Simulation summary

r2SCAN run on RuPtGa2 in P4/mmm, No. 123 finished: shear modulus = 74.6 GPa, Young's modulus = 200 GPa, Poisson ratio = 0.34, density = 12.9 g/cm³, hydrostatic bulk modulus = 213 GPa, universal anisotropy index = 0.28
r2SCAN run on NaDyCu2F8 in I422 finished: electron density of states mass = 35 m_e, effective density of conduction states at 300 K = 5.2e+21 per cm³, distance to the next conduction band of its spin = 0.00 eV, hole mass = 32 m_e, hole density of states mass = 16 m_e, effective density of valence states at 300 K = 1.6e+21 per cm³
r2SCAN run on La3PdZn3 in Imm2, No. 44 finished: plasma frequency = 2.69 eV, rms Fermi velocity = 2.60 ×10⁵ m/s, resistivity times mean free path = 19.7 ×10⁻¹⁶ Ω m², lowest plasma frequency = 2.08 eV, highest plasma frequency = 3.08 eV, resistivity times mean free path along best axis = 15.2 ×10⁻¹⁶ Ω m²
r2SCAN run on BaNi5Ge3 in Cmcm, No. 63 finished: electrons per atom (filled shells, Ba 5p) = 5.9, band centre from the Fermi level (filled shells, Ba 5p) = -13.20 eV, electrons per atom (filled shells, Ni 3d) = 8.9, band centre from the Fermi level (filled shells, Ni 3d) = -1.94 eV, electrons per atom (filled shells, Ge 4s) = 1.5, band centre from the Fermi level (filled shells, Ge 4s) = -9.15 eV